Computed values

ScRhAu2 in P4/mmm (-1.5% uniaxial strain along [110]) was studied in LDA, where its average DOS within approximately ±0.2 eV of the Fermi level equals 0.126 states/eV per atom, its elastic strain energy equals 1.853 meV atom⁻¹ and its applied uniaxial stress (σ > 0 for tension) equals -3.019 GPa.
BaPdGaSi2 in I4mm was studied in r2SCAN, where its average DOS within approximately ±0.2 eV of the Fermi level equals 0.315 states/eV per atom, its intraband plasma frequency ω_p (isotropic average) equals 4.270 eV, its ħω_p,ab equals 4.231 eV, its c-axis unscreened plasma energy equals 4.348 eV, its orientationally averaged ρλ figure of merit equals 20.08 10⁻¹⁶ Ω m² and its resistivity–mean free path product in the basal plane equals 20.68 10⁻¹⁶ Ω m².
Within GAM, Nb in Fddd is found to have an average DOS within approximately ±0.2 eV of the Fermi level of 1.226 states/eV per atom and an average Fermi velocity of 4.766 10⁵ m/s.
Within LDA, AgInSe2 in R-3m (+1.5% biaxial strain in the (11-20) plane) is found to have an average DOS within approximately ±0.2 eV of the Fermi level of 0.379 states/eV per atom, an average Fermi velocity of 4.580 10⁵ m/s, an elastic strain energy of 3.481 meV atom⁻¹ and a mean biaxial stress (tension positive) of 1.701 GPa.
Within HISS, tetragonal manganese aluminum (MnAl) in P4/mmm is found to have an average DOS within approximately ±0.2 eV of the Fermi level of 0.264 states/eV per atom, an electron spin polarization in an energy window around E_F of -54.80 % and a maximum atom-resolved spin moment of 4.056 μB. As measured, MnAl (τ, P4/mmm) has an ordered moment of 1.94 μB (for Mn).
Within LDA, orthorhombic As2 Ba1 Cu4 in Cmmm (pressurized to 15 GPa) is found to have an average DOS within approximately ±0.2 eV of the Fermi level of 0.339 states/eV per atom.
TiPtPd2 in P4/mmm was studied in HSE12 (remark: doubtful: the average over energy may be far from the value at the Fermi level itself, and can even change the other way), where its average DOS within approximately ±0.2 eV of the Fermi level equals 0.130 states/eV per atom.
monoclinic ordered Hf₀.₅Zr₀.₅WSi₂ in Pm was studied in optB88-vdW, where its average DOS within approximately ±0.2 eV of the Fermi level equals 0.276 states/eV per atom.
tetragonal As2 Ca1 Cd2 in I4/mmm (constrained to the CaAg₂As₂ lattice) was studied in r2SCAN+SOC, where its average DOS within approximately ±0.2 eV of the Fermi level equals 0.201 states/eV per atom.
Within LDA, tetragonal Ag1 La1 Si1 in I4₁md (ε_biax = +2.4% in the (001) plane) is found to have an average DOS within approximately ±0.2 eV of the Fermi level of 0.801 states/eV per atom, an elastic strain energy of 9.651 meV atom⁻¹ and a mean biaxial stress (tension positive) of 2.729 GPa.
Within HSE06, orthorhombic La3 P2 Se1 in Immm is found to have an average DOS within approximately ±0.2 eV of the Fermi level of 0.245 states/eV per atom, a Hill shear modulus of 47.61 GPa, a Hill-averaged Young's modulus of 118.5 GPa, a Poisson's ratio from the Hill-averaged bulk and shear moduli of 0.244, a polycrystalline longitudinal sound velocity of 5.025 km s⁻¹ and an aggregate shear-wave velocity V_S of 2.923 km s⁻¹.
Within HSE06, rhombohedral Pd5 Si1 in R32 is found to have an average DOS within approximately ±0.2 eV of the Fermi level of 0.463 states/eV per atom.
C54 titanium digermanide in Fddd (+2% biaxial strain parallel to (100), zero out-of-plane strain) was studied in HSE06, where its average DOS within approximately ±0.2 eV of the Fermi level equals 0.296 states/eV per atom, its elastic strain energy equals 12.95 meV atom⁻¹ and its mean biaxial stress (tension positive) equals 6.175 GPa.
cubic Mo3 V1 in Fm3̄m was studied in LAK, where its average DOS within approximately ±0.2 eV of the Fermi level equals 0.491 states/eV per atom and its average Fermi velocity equals 6.616 10⁵ m/s.
trigonal S1 Se1 Ti1 in P3m1 was studied in rVV10, where its average DOS within approximately ±0.2 eV of the Fermi level equals 0.286 states/eV per atom.
Within r2SCAN, Hg2Pb2AsP2Sb in C2 is found to have an average DOS within approximately ±0.2 eV of the Fermi level of 0.093 states/eV per atom.
hexagonal B6 Mo1 Sc2 in P6/mmm was studied in LDA, where its average DOS within approximately ±0.2 eV of the Fermi level equals 0.135 states/eV per atom.
Within optB88-vdW, orthorhombic B4 V1 W2 in Immm is found to have an average DOS within approximately ±0.2 eV of the Fermi level of 0.398 states/eV per atom.
monoclinic Au2 La1 Sn2 in P2₁/m was studied in PBEsol (remark: doubtful), where its average DOS within approximately ±0.2 eV of the Fermi level equals 0.398 states/eV per atom.
orthorhombic Ag3 Al5 in Pmm2 was studied in LDA, where its average DOS within approximately ±0.2 eV of the Fermi level equals 0.291 states/eV per atom.
Within HSE06, tetragonal Ba1 Fe1 P2 Rh1 in I4̄m2 (under uniaxial strain of +0.5% in the [001] direction) is found to have an average DOS within approximately ±0.2 eV of the Fermi level of 0.252 states/eV per atom, an elastic strain energy of 0.164 meV atom⁻¹ and an applied uniaxial stress (σ > 0 for tension) of 0.544 GPa.
tetragonal Cu1 Ga1 Mo4 in I422 (constrained to the Ta₄CuGa lattice) was studied in r2SCAN, where its average DOS within approximately ±0.2 eV of the Fermi level equals 0.615 states/eV per atom, its intraband plasma frequency ω_p (isotropic average) equals 2.635 eV, its ħω_p,ab equals 2.452 eV, its c-axis unscreened plasma energy equals 2.966 eV, its orientationally averaged ρλ figure of merit equals 23.01 10⁻¹⁶ Ω m² and its resistivity–mean free path product in the basal plane equals 25.01 10⁻¹⁶ Ω m².
Within WC, trigonal diniobium carbide (Nb₂C) in P3̄m1 (under uniaxial strain of -2.4% in the [0001] direction) is found to have an average DOS within approximately ±0.2 eV of the Fermi level of 0.521 states/eV per atom and an average Fermi velocity of 3.110 10⁵ m/s.
TiZrC in P3m1 was studied in GAM, where its average DOS within approximately ±0.2 eV of the Fermi level equals 0.686 states/eV per atom, its average Fermi velocity equals 2.686 10⁵ m/s, its intraband plasma frequency ω_p (isotropic average) equals 3.166 eV, its ħω_p,ab equals 3.586 eV, its c-axis unscreened plasma energy equals 2.086 eV and its orientationally averaged ρλ figure of merit equals 17.51 10⁻¹⁶ Ω m².